{"formula": "cubic GaPdLi2", "sg": "F-43m, #216", "xc": "DFT (PBEsol)", "mean density of states in a window of roughly ±0.2 eV centred on EF [states/eV per atom]": 0.360, "mean Fermi velocity ⟨vF⟩ [10⁵ m/s]": 8.582, "VRH shear modulus G [GPa]": 31.71, "Young's modulus E in the Hill approximation [GPa]": 83.65, "elastic stiffness constant C11 [GPa]": 93.91, "elastic stiffness constant C12 [GPa]": 68.56}
{"formula": "rhombohedral VLa2ZnO6", "sg": "R-3, #148", "xc": "PET-OMat-S (machine-learned potential)", "softest optical mode frequency at q = 0 (negative if unstable) [cm-1]": -128.9}
{"formula": "Ba2SnNbO6", "sg": "Fm-3m", "xc": "DFT (PBEsol)", "remark": "without LO-TO splitting", "highest optical phonon frequency at Γ [cm-1]": 721}
{"formula": "monoclinic Al2S2IBr", "sg": "Cm, #8", "case": "+3.6% shear strain between [010] and [100]", "xc": "HSE06+D3", "calculated min. direct gap [eV]": 2.845, "elastic strain energy [meV/atom]": 0.632, "shear component of the stress tensor [GPa]": 0.187}
{"formula": "orthorhombic GeS2", "sg": "Pna21, #33", "xc": "DD-PBE0", "calculated band gap [eV]": 3.69, "lab value": "GeS2 (phase not stated): band gap = 3.4 eV"}
{"formula": "rhombohedral GaTlF6", "sg": "R-3, #148", "xc": "r2SCAN meta-GGA", "ε(0)": 7.5}
{"formula": "V2CGe MAX phase", "xc": "r2SCAN meta-GGA", "enthalpy of formation [eV atom⁻¹]": -0.57}
{"formula": "B19 TiAu", "sg": "Pmma", "case": "-3% biaxial strain in the (100) plane", "xc": "PET-OMat-S (machine-learned potential)", "remark": "without LO-TO splitting", "highest optical phonon frequency at Γ [cm-1]": 230}
{"formula": "monoclinic Ta2O5", "sg": "C2/m, #12", "xc": "rVV10", "remark": "doubtful", "calculated band gap [eV]": 2.30, "lab value": "Ta2O5 (phase not stated): band gap = 4.2 eV (300 K)"}
{"formula": "SnMoS3Te", "sg": "P3m1", "xc": "r²SCAN+rVV10", "average volume per atom [Å^3/atom]": 22.0}
{"formula": "cubic NiBa2TeO6", "sg": "Fm-3m, #225", "xc": "DFT (PBEsol)", "remark": "not the ground state", "largest local magnetic moment (spin contribution) [μB]": 1.568}
{"formula": "Ga4AlNAs4", "sg": "R3m", "xc": "r2SCAN meta-GGA", "mean density of states in a window of roughly ±0.2 eV centred on EF [states/eV per atom]": 0.052}
{"formula": "tetragonal RhPdY2", "sg": "P4/mmm, #123", "xc": "PET-OMAD-S (machine-learned potential)", "compression modulus [GPa]": 100}
{"formula": "tetragonal Hg3La2Ba", "sg": "P4/mmm, #123", "case": "on the lattice of CaLa2Hg3", "xc": "r2SCAN meta-GGA", "average nearest-neighbor distance [Å]": 3.298, "⟨d⟩ from the Ba site to its 8 NNs [Å]": 3.484}
{"formula": "Ir2NiAgAl4", "sg": "Cmmm", "xc": "AM05", "enthalpy of formation [eV atom⁻¹]": -0.62}
{"formula": "tetragonal AlInTi2C", "sg": "P4/mmm, #123", "xc": "rMS-RPBEl", "mean density of states in a window of roughly ±0.2 eV centred on EF [states/eV per atom]": 0.720}